Computed values

ordered Al₀.₇₅In₀.₂₅ (I4/mmm)
functional: PBE
remark: doubtful: it includes the strain energy of another functional's geometry
enthalpy of mixing ΔH_mix with respect to pure I4/mmm indium and I4/mmm aluminum: 157.1 meV atom⁻¹

MoSeTe (Cm), ultrathin sheet, 1 layer
functional: HSE06
calculated minimum direct band gap: 1.870 eV

ordered Sc₀.₅In₀.₅N (R-3m), V_N⁰ center, 28-atom cell, from the pure elements
functional: SevenNet-0 (machine-learned potential)
formation enthalpy: 2.66 eV

InCu3O2 (R-3m)
functional: SevenNet-l3i5 (machine-learned potential)
remark: without LO-TO splitting
ω_max(Γ): 589 1/cm

InGaAlAs3 (P3m1), (11-20) surface, 6.2 Å film
functional: LDA
conduction band minimum below the vacuum level: 5.01 eV

L10 NiCu(110), 7.1 Å film
functional: SevenNet-0 (machine-learned potential)
E_surf: 1.70 J/m²

NiS2 (Pnma), (001) surface, 5.5 Å film
functional: PBE
workfunction: 5.17 eV

HgTiN₂ (P3m1)
functional: AM05
electron band mass: 0.43 m0

Bi₂Sb₂Se₃Te₃ (Cm)
functional: r2SCAN+rVV10
remark: doubtful: the gap is so narrow that the bands may be inverted
orientationally averaged effective hole mass (harmonic average): 0.110 m0

Ti₂CN(10-10) (R-3m), 3.5 Å film
functional: PBEsol
E_surf: 3.00 J/m²

ordered Ge₁.₅Si₁.₅N₄ (R3)
functional: HSE06@PBE
calculated max. energy gap near EF: 4.593 eV
calculated E_LUMO − E_HOMO: 4.593 eV

ThCr2Si2-type BaRh₂As₂
functional: r²SCAN
density of electronic states g(E) within roughly 0.4 eV on either side of the Fermi level: 0.626 states/eV per atom